First-principles data

compound	space group	method	lattice vibrational free energy at 50 K [meV atom⁻¹]	lattice vibrational free energy at 100 K [meV atom⁻¹]	lattice vibrational free energy at 200 K [meV atom⁻¹]	lattice vibrational free energy at 298 K [meV atom⁻¹]	lattice vibrational free energy at 600 K [meV atom⁻¹]	lattice vibrational free energy at 1000 K [meV atom⁻¹]
NiSi3P4	I-42m	r2SCAN meta-GGA	60	59	50	34	-54	-227
Li4(OH)3Br	P21/m	r2SCAN meta-GGA	130	129	121	107	32	-116